DFT results

r2SCAN meta-GGA gives Mo1 Nb5 Sb2 (#132) (remark: the crystal is unstable) an energy released on H<sub>2</sub> uptake of 0.48 eV per molecule.